Simulation summary

formula  space group  lab value  method  remark  computed E_gap [eV]
ZrSnO4  P2/c  -  DD-RSH-CAM with spin-orbit coupling  -  6.50
MgAl(HAsO4)(AsO4)·2H2O  P21  -  HSE  -  5.73
alpha-InCuSe2  -  band gap = 1.01 eV  HSE06+D3  -  0.93
Ba7ZnSn12O32  Cm  -  r²SCANh  -  3.33
PdCuSe2  C2/m  -  HSE  -  0.00
IrYSi3  I4mm  -  r²SCAN  -  0.00
Ge4(CO3)Cl6·H2O  P21/m  -  r²SCAN+rVV10  -  3.57
GaTcSi  P4/nmm  -  HSE  -  1.10
Mg12Nd  I4/mmm  -  r²SCAN  4f levels left out  0.00
La4Ga2O9  P21/c  -  HSE  -  5.33
ZrSr4N4  P-1  -  HSE  -  1.79
PtLa2BaO5  P4/mbm  -  r²SCAN+rVV10  -  2.69